Calculated properties

[HSE06] HfO2 [Pca21], Zr on Hf's site next to interstitial O, charge -1, spin 1/2, about C1 symmetry, nucleus: O with 3 Hf at 2.03 to 2.18 Å, 2.37 Å from the atom with the most spin (remark: this charge is never the stable one; the electron may be partly the host's own): smallest-magnitude principal value of the ¹⁷O hyperfine tensor = -0.80 MHz, ¹⁷O HFC principal value Aii (second largest in magnitude) = -0.95 MHz, ¹⁷O principal hyperfine coupling constant (largest in magnitude) = -10.3 MHz, core spin-polarisation contribution to A_iso(¹⁷O) = 2.32 MHz